Simulation summary

* Mg3Ga2O6 (R3m), (0001)-plane biaxial strain: -0.8%: G0W0+BSE refractive index at 589 nm with excitons 1.829
* PtPdSe4 (C2/m), (100)-plane biaxial strain: -1.5%: vdW-DF-cx density of states within about 0.2 eV of the Fermi level 0.353 states/eV per atom
* KRhS2 (R-3m), lattice parameters set to AgRhS2 values: PBEsol density of states within about 0.2 eV of the Fermi level 0.137 states/eV per atom
* Cu3BiSe4 (P-43m): LDA density of states within about 0.2 eV of the Fermi level 0.575 states/eV per atom
* InAu2Sb (Pm): PBEsol (remark: without LO-TO splitting) highest zone-center phonon 142 cm-1
* Mg4ZnS5 (I4/m): r2SCAN (remark: without LO-TO splitting) highest zone-center phonon 299 cm-1
* HfSiC2 (Pmc21), -2.4% biaxial strain in the (001) plane: PBEsol (remark: without LO-TO splitting) highest zone-center phonon 862 cm-1
* Ag2Al2STeSe2 (C2), (001)-plane biaxial strain: -0.5%: r2SCAN volume 25.0 Å³/atom
* lithium tetrathioantimonate (P-43m), +1% biaxial strain parallel to (001), zero out-of-plane strain: r2SCAN energy relative to the unstrained cell 0.923 meV/atom, mean in-plane stress, positive in tension 0.666 GPa
* hafnium germanate (Pmn21): HSE06+BSE refractive index at 589 nm with excitons 2.083
* Cu2MnSiSe4 (I-42m), (001)-plane biaxial strain: -0.8%: HSE06 magnetic moment 0.62 μB/atom
* Ga2C (P-3m1), on the lattice of Al2C: HSE06 density of states within about 0.2 eV of the Fermi level 0.222 states/eV per atom, mean Fermi velocity 5.976 10⁵ m/s
* SnGe3Si2N8 (R3m): PBEsol electron effective mass 0.44 m_e
* ScPdCuZn (F-43m): HSE06 bulk modulus 111 GPa
* chalcopyrite zinc silicon diarsenide: r2SCAN formation energy -0.28 eV/atom [experiment: formation enthalpy = -92.9 kJ/mol, or -0.241 eV/atom]
* MgHgS2 (R-3m): r2SCAN electron effective mass 0.29 m_e